{"formula": "α-FeO(OH)", "xc": "r²SCAN+U", "mean on site force constant (Fe) [N/m]": 258, "mean on site force constant (O) [N/m]": 289, "mean on site force constant (H) [N/m]": 241}
{"formula": "V2SiO5", "sg": "No. 70", "xc": "r²SCAN+U", "mean on site force constant (V) [N/m]": 315, "mean on site force constant (Si) [N/m]": 718, "mean on site force constant (O) [N/m]": 293}
{"formula": "Pb5ZrTi4O15", "sg": "No. 35", "xc": "r2SCAN meta-GGA", "mean on site force constant (Pb) [N/m]": 99, "mean on site force constant (Zr) [N/m]": 353, "mean on site force constant (Ti) [N/m]": 382, "mean on site force constant (O) [N/m]": 170}
{"formula": "Ag2NiCr3Se8", "sg": "R-3m", "xc": "r2SCAN meta-GGA", "mean on site force constant (Ag) [N/m]": 76, "mean on site force constant (Ni) [N/m]": 148, "mean on site force constant (Cr) [N/m]": 150, "mean on site force constant (Se) [N/m]": 124}